Computed values

1. TiPdSi2 in Pmn21, -4.5% biaxial strain in the (001) plane: PBEsol electronic density of states near the Fermi level (within about 0.2 eV) 0.451 states/eV per atom
2. Zr<sub>4</sub>WC<sub>5</sub> in R-3m: vdW-DF-C09 electronic density of states near the Fermi level (within about 0.2 eV) 0.243 states/eV per atom
3. VNiSi in F-43m, +2.25% shear strain between [001] and [110]: PBE electronic density of states near the Fermi level (within about 0.2 eV) 1.271 states/eV per atom, average v<sub>F</sub> 1.397 10⁵ m/s, spin polarisation near the Fermi level 84.91 %, maximum site-projected spin moment 0.987 μB
4. AgAl in R-3m, started as CuPt type: PBE electronic density of states near the Fermi level (within about 0.2 eV) 0.359 states/eV per atom, total-energy difference E − E_Cmmm -50.88 meV per atom
5. ordered Ta<sub>3</sub>Sn<sub>0.5</sub>Ge<sub>0.5</sub> in Pm-3, +1.5% biaxial strain in the (001) plane, other dimensions held: PBEsol electronic density of states near the Fermi level (within about 0.2 eV) 1.123 states/eV per atom, strain energy per atom 9.991 meV per atom, average in-plane stress (tensile positive) 6.313 GPa
6. RbLaAl<sub>2</sub>Ge<sub>2</sub> in Pmm2: LDA electronic density of states near the Fermi level (within about 0.2 eV) 0.500 states/eV per atom
7. D022-TiGa<sub>3</sub> in I4/mmm, +0.8% biaxial strain in the (100) plane: PBEsol electronic density of states near the Fermi level (within about 0.2 eV) 0.351 states/eV per atom, average v<sub>F</sub> 5.618 10⁵ m/s, strain energy per atom 0.851 meV per atom
8. Zr2SiGe in Pmn21, -3% biaxial strain in the (001) plane, other dimensions held: LDA electronic density of states near the Fermi level (within about 0.2 eV) 0.251 states/eV per atom, strain energy per atom 38.16 meV per atom, average in-plane stress (tensile positive) -12.60 GPa
9. AuBiH<sub>4</sub> in Cmmm, at 4 GPa: optB88-vdW (remark: doubtful: it relaxed to a cell whose proportions differ from the given one's by over 8%) electronic density of states near the Fermi level (within about 0.2 eV) 0.236 states/eV per atom
10. ThCr2Si2-type BaFe<sub>2</sub>As<sub>2</sub>, -0.8% uniaxial strain along [001]: optB88-vdW electronic density of states near the Fermi level (within about 0.2 eV) 0.592 states/eV per atom
11. IrNiSi<sub>2</sub> in Pmc2<sub>1</sub>: PW91 electronic density of states near the Fermi level (within about 0.2 eV) 0.340 states/eV per atom
12. Al2AsN in P-4m2: r2SCAN electronic density of states near the Fermi level (within about 0.2 eV) 0.142 states/eV per atom
13. Ba2ZrMoO6 in Fm-3m, -1.2% uniaxial strain along [111]: PBEsol electronic density of states near the Fermi level (within about 0.2 eV) 0.377 states/eV per atom, spin polarisation near the Fermi level 21.35 %, strain energy per atom 1.415 meV per atom, uniaxial tensile stress (negative in compression) -2.568 GPa
14. IrPt in P-3m1: PBEsol electronic density of states near the Fermi level (within about 0.2 eV) 1.481 states/eV per atom
15. ordered Hf<sub>0.25</sub>Ti<sub>0.75</sub>Si in Pmmm, +6.75% shear strain between [001] and [100]: PBEsol electronic density of states near the Fermi level (within about 0.2 eV) 0.562 states/eV per atom, strain energy per atom 32.91 meV per atom, shearing stress (τ) 10.55 GPa
16. Co<sub>3</sub>AlC in Pm-3m, on the lattice of Co3SnC: r2SCAN electronic density of states near the Fermi level (within about 0.2 eV) 0.348 states/eV per atom, spin polarisation near the Fermi level 1.84 %, maximum site-projected spin moment 1.153 μB
17. AgWO<sub>3</sub> in Pm-3m: LAK (remark: doubtful) electronic density of states near the Fermi level (within about 0.2 eV) 0.221 states/eV per atom
18. TiSi in Cmmm, -0.8% uniaxial strain along [001]: r2SCAN electronic density of states near the Fermi level (within about 0.2 eV) 0.548 states/eV per atom
19. Ru2PtNi in P4/mmm, +2.4% uniaxial strain along [100], other dimensions held: PBE electronic density of states near the Fermi level (within about 0.2 eV) 1.679 states/eV per atom, average v<sub>F</sub> 3.033 10⁵ m/s, strain energy per atom 9.598 meV per atom, uniaxial tensile stress (negative in compression) 9.148 GPa
20. Cu2SiP2 in Pmmm, at 20 GPa: PBE electronic density of states near the Fermi level (within about 0.2 eV) 0.300 states/eV per atom
21. WCu in P4/mmm, -3% biaxial strain in the (001) plane, other dimensions held: PBEsol electronic density of states near the Fermi level (within about 0.2 eV) 0.649 states/eV per atom, average v<sub>F</sub> 5.864 10⁵ m/s, strain energy per atom 47.57 meV per atom, average in-plane stress (tensile positive) -19.95 GPa
22. Co<sub>3</sub>Pt<sub>2</sub>Ni<sub>3</sub> in P4mm: r2SCAN electronic density of states near the Fermi level (within about 0.2 eV) 0.892 states/eV per atom, spin polarisation near the Fermi level -68.61 %, maximum site-projected spin moment 2.003 μB
23. CdSe in Fm-3m: PBE (remark: doubtful) electronic density of states near the Fermi level (within about 0.2 eV) 0.170 states/eV per atom
24. AlCu in P4/mmm, -2% biaxial strain in the (110) plane: r2SCAN electronic density of states near the Fermi level (within about 0.2 eV) 0.276 states/eV per atom, average v<sub>F</sub> 9.216 10⁵ m/s, strain energy per atom 9.646 meV per atom, average in-plane stress (tensile positive) -6.113 GPa
25. Mn6PtNi in P4/mmm: LDA electronic density of states near the Fermi level (within about 0.2 eV) 1.361 states/eV per atom, spin polarisation near the Fermi level 7.45 %, maximum site-projected spin moment 0.441 μB
26. Pb<sub>4</sub>Bi<sub>2</sub>PN in Amm2: LDA+SOC electronic density of states near the Fermi level (within about 0.2 eV) 0.502 states/eV per atom
27. AuAg3In2 in P-6m2, +2.4% biaxial strain in the (0001) plane: LDA electronic density of states near the Fermi level (within about 0.2 eV) 0.226 states/eV per atom
28. Co in I4/mmm: PBEsol electronic density of states near the Fermi level (within about 0.2 eV) 1.280 states/eV per atom, average v<sub>F</sub> 3.501 10⁵ m/s, spin polarisation near the Fermi level -78.31 %, maximum site-projected spin moment 1.773 μB; vs expt.: Co (P63/mmc): ordered moment = 1.72 μB (for Co, 0 K, neutron diffraction)
29. Sr2TiRuO6 in P4/mmm, -1.5% biaxial strain in the (001) plane: optB88-vdW electronic density of states near the Fermi level (within about 0.2 eV) 0.419 states/eV per atom, strain energy per atom 6.718 meV per atom, average in-plane stress (tensile positive) -5.648 GPa
30. CsCl-type TaW: PBEsol electronic density of states near the Fermi level (within about 0.2 eV) 0.720 states/eV per atom, average v<sub>F</sub> 6.867 10⁵ m/s
31. BaRu2P2 in I4/mmm, on the lattice of BaRu2As2: revPBE electronic density of states near the Fermi level (within about 0.2 eV) 0.347 states/eV per atom
32. InSnTe2 in P4/mmm: r2SCAN electronic density of states near the Fermi level (within about 0.2 eV) 0.392 states/eV per atom, average v<sub>F</sub> 6.329 10⁵ m/s